ErPtIn in P-62m, no. 189, (10-10) slab, outermost layer Er, subsurface Pt
functional: DFT (r2SCAN)
outer atoms move out from slab middle (Er): -0.26 Å

SrAgSF in P4/nmm, no. 129, (101) slab, outermost layer S, subsurface AgF
functional: DFT (r2SCAN)
outer atoms move out from slab middle (S): -0.03 Å

SrCoRuO6 in P312, (11-22) surface, ending in half a plane of O over O, half a plane of O and SrCoRu
functional: r²SCAN+U
outer atoms move out from slab middle (O): 0.27 Å

triclinic magnesium pyrovanadate, (001) slab, outermost layer O, subsurface O, Mg and V
functional: DFT (r2SCAN)
outer atoms move out from slab middle (O): 0.08 Å